Computed values

## trigonal Al₆CuIr₃ [P3m1], biaxially strained by +2% in the (0001) plane
r²SCAN results
remark: doubtful
strain-induced change in total energy: 11.35 meV atom⁻¹

## cassiterite (SnO₂), biaxially strained by -1.5% in the (100) plane
rigid-ion Morse (force field) results
strain-induced change in total energy: 5.582 meV atom⁻¹
mean in-plane stress (negative in compression): -5.051 GPa

## monoclinic Pt₄Hf₂Mg₂SbAs₃ [C2], biaxially strained by -2.4% in the (001) plane
SevenNet-l3i5 (machine-learned potential) results
strain-induced change in total energy: 10.52 meV atom⁻¹
mean in-plane stress (negative in compression): -3.570 GPa

## Ba3In2O6 [I4/mmm], +1.5% uniaxial strain along [100]
PET-OMAD-S (machine-learned potential) results
strain-induced change in total energy: 0.823 meV atom⁻¹
tension-positive uniaxial stress: 1.054 GPa

## C12H16Cl2AuN4O2 [P-1], -0.8% biaxial strain in the (001) plane
r²SCAN+D3(BJ) results
strain-induced change in total energy: 0.058 meV atom⁻¹
mean in-plane stress (negative in compression): -0.165 GPa

## monoclinic VAg₂PO₆ [C2/m], biaxially strained by +2% in the (100) plane
r²SCAN results
strain-induced change in total energy: 5.685 meV atom⁻¹
mean in-plane stress (negative in compression): 3.977 GPa

## HfZrPdS6 [P1], -2% biaxial strain in the (010) plane
r²SCAN+D3(BJ) results
strain-induced change in total energy: 9.088 meV atom⁻¹
mean in-plane stress (negative in compression): -3.587 GPa

## trigonal CuAgF₆ [P312], [1-100]–[0001] shear strain: +1.2%
r²SCAN results
strain-induced change in total energy: 0.225 meV atom⁻¹
shear stress component: 0.542 GPa

## trigonal Ni₂Fe₇ [P-3m1], biaxially strained by +3.6% in the (0001) plane
rVV10 results
strain-induced change in total energy: 34.35 meV atom⁻¹
mean in-plane stress (negative in compression): 12.22 GPa

## monoclinic Bi₃SbV₄O₁₆ [P2], biaxially strained by +1.6% in the (100) plane
PBEsol results
strain-induced change in total energy: 2.190 meV atom⁻¹
mean in-plane stress (negative in compression): 1.928 GPa

## orthorhombic Pd₂CoTi₃Ge₃ [Amm2], biaxially strained by -0.5% in the (001) plane
PET-OMat-S (machine-learned potential) results
strain-induced change in total energy: 0.530 meV atom⁻¹
mean in-plane stress (negative in compression): -1.099 GPa

## tetragonal TaP [I4₁md], uniaxial [110] strain of -0.8%
r²SCAN results
strain-induced change in total energy: 1.232 meV atom⁻¹
tension-positive uniaxial stress: -3.260 GPa